## ordered Sn0.0625Si0.4375Ge0.5 (Pmm2), neutral Si vacancy defect (site 3 of 5), 32-atom cell, from the pure elements
MACE-MPA-0 (machine-learned potential) results
formation enthalpy: 1.75 eV

## W4MoGe5Si5 (Cm), neutral W-on-Si antisite (site 4 of 5), 30-atom cell, from the pure elements
PBEsol results
formation enthalpy: 3.38 eV

## CaZn3F8 (Cm), neutral Zn vacancy (site 1 of 3), 36-atom cell, from the pure elements
SevenNet-l3i5 (machine-learned potential) results
formation enthalpy: 7.53 eV

## Ti2Si3C5 (Imm2), neutral C vacancy defect (next to 4 Si), 50-atom cell, from the pure elements
r2SCAN results
formation enthalpy: 2.84 eV

## ordered In0.8Al0.2As0.8Sb0.2 (I-4m2), neutral native As interstitial, 30-atom cell, from the pure elements
HSE06 results
remark: doubtful: it includes the strain energy of another functional's geometry
formation enthalpy: 2.63 eV

## Au5Ag3In6Sn2 (Pmm2), neutral In-on-Ag antisite (site 3 of 3), 32-atom cell, from the pure elements
r2SCAN results
remark: doubtful
formation enthalpy: 0.19 eV

## Sr3Bi2Se6 (strontium bismuth selenide) (R-3m), neutral Se vacancy defect (next to 3 Bi and 3 Sr), 33-atom cell, from the pure elements
r²SCAN+D3(BJ) results
formation enthalpy: 3.13 eV

## Mo2RuTe4 (molybdenum ruthenium telluride) (P1), neutral Te on the Mo site (site 3 of 4), 28-atom cell, from the pure elements
r2SCAN results
formation enthalpy: 3.82 eV

## intermetallic Ba2Zn3In2 (C2/m), neutral Ba vacancy defect, 28-atom cell, from the pure elements
SevenNet-0 (machine-learned potential) results
formation enthalpy: 2.08 eV

## intermetallic Sr5Cu3 (Fmmm), neutral Cu vacancy defect (9-fold site), 32-atom cell, Cu-rich
r²SCAN+SOC results
remark: doubtful: it includes the strain energy of another functional's geometry
formation enthalpy: 0.54 eV

## intermetallic MgPtPdAg (Pmmm), neutral Mg vacancy defect, 32-atom cell, from the pure elements
r²SCAN-L results
remark: doubtful: it includes the strain energy of another functional's geometry
formation enthalpy: 2.80 eV

## intermetallic Sr2Pt4Ga3Sn (P-4m2), neutral Pt vacancy defect (site 1 of 3), 30-atom cell, from the pure elements
PBEsol results
formation enthalpy: 1.20 eV